Computed values

Calculations on Li2AgAl [Fm-3m, #225] with DFT (LDA) (remark: without LO-TO splitting) yield a highest zone-center phonon frequency of 423 cm-1. With TPSS, we obtain for NiZnGe2 [P-3m1] (remark: doubtful: it includes the strain energy of another functional's geometry) a formation energy of -0.1 eV/atom. Calculations on Ag6ZnSi [Pmm2, #25] ((001)-plane biaxial strain: +1.5%) with DFT-PBE yield a volume of 17 Å³/atom. With DFT-PBEsol, we obtain for Cd2SnSiO6 [R3, #146] (remark: doubtful) a hole mass (harmonic mean over directions) of 2.401 m_e. With PET-MAD-S 1.6+D3(BJ) (machine-learned potential), we obtain for Al3ScN4 [P-43m, #215] (uniaxial [110] strain of +1.6%) a volume of 11 Å³/atom. Calculations on Pd2RuNiGe2 [P-6m2] with MACE-MPA-0 (machine-learned potential) yield a lowest optical phonon at the zone centre (negative if imaginary) of 37.32 cm⁻¹. With DFT-PBE, we obtain for Al2AsSb [R3m, #160] (uniaxial [11-20] strain of +2%) a mean transverse strain of -0.482 %. Calculations on HfSnO4 [P-4m2, #115] with LAK (remark: doubtful: it includes the strain energy of another functional's geometry) yield a formation energy of -2.9 eV/atom. Calculations on hcp elemental cadmium ((10-10)-plane biaxial strain: -1.5%) with DFT-PBEsol (remark: without LO-TO splitting) yield a highest zone-center phonon frequency of 103 cm-1. Calculations on PNbS4 [I-4, #82] ((001)-plane biaxial strain: +2%) with DFT (r2SCAN) (remark: doubtful: so small a gap may close between the k-points) yield a calculated band gap of 0.0 eV. Calculations on La2Tm2NiO7 [C2/m] with PBE+U yield a formation energy of -3.4 eV/atom. Calculations on Co5Pd3Si2Ge2 [Pmm2, #25] (3 GPa) with CHGNet 0.3.0 (machine-learned potential) (remark: doubtful: it relaxed to a cell whose proportions differ from the given one's by over 8%) yield a volume of 13 Å³/atom.